First-principles data

S substituting for Al at the Σ3 (112)[1-10] symmetric tilt grain boundary in L12 Al3Sc, substituting on the most compressed Al site, one solute atom per 1.64 nm²; DFT-r2SCAN (remark: not checked against measurements); solute binding energy relative to a substitutional site in bulk Al₃Sc, negative if bound -0.53 eV